Calculated properties

1T-TiS₂ | r2SCAN+D3(BJ) | a-axis length: 3.403 Å | lattice constant c: 5.685 Å | calculated density: 3.261 g/cc | average nearest-neighbor distance: 2.416 Å | mean bond length at the Ti site for 6-fold coordination: 2.416 Å; vs experiment: a = 3.4, c = 5.7 Å (1T), density 3.242 g/cm³ (CdI2 type, single crystal, measured density)
IrAl3 (P63/mmc), Cd substituting for Ir, 12.5% Cd | r2SCAN | a-axis length: 4.305 Å | lattice constant c: 7.777 Å | average nearest-neighbor distance at the 11-coordinate dopant site: 2.757 Å | relative change in volume per atom: 2.062 %
HfRh4Zn2Si (P4/mmm), Sb substituting for Si, 1 in 4 | r2SCAN | a-axis length: 4.201 Å | lattice constant c: 6.442 Å | average nearest-neighbor distance at the 8-coordinate dopant site: 2.639 Å | relative change in volume per atom: 2.128 %
pyrochlore Ca₂Sb₂O₇, Ge incorporated on the Sb sublattice (Ge_Sb), substituted fraction x = 1/8 | r2SCAN | a-axis length: 10.29 Å | average nearest-neighbor distance at the 6-coordinate dopant site: 1.914 Å | relative change in volume per atom: -1.467 %
CaMg5Pt6 (Cmmm), Pb substituting for Mg (site 2 of 3), 1 in 15 | r2SCAN | a-axis length: 4.263 Å | lattice parameter b: 12.80 Å | lattice constant c: 7.255 Å | average nearest-neighbor distance at the 12-coordinate dopant site: 2.948 Å | relative change in volume per atom: 1.383 %
Ni₃Sn₂Sb₂ (P1) | r2SCAN | a-axis length: 4.044 Å | lattice parameter b: 5.275 Å | lattice constant c: 6.425 Å
Y₂Ge₂Bi (P4/mbm) | r2SCAN | a-axis length: 7.656 Å | lattice constant c: 4.142 Å
CuZn₂GaTe₄ (I-42m) | r2SCAN | a-axis length: 6.078 Å | lattice constant c: 12.10 Å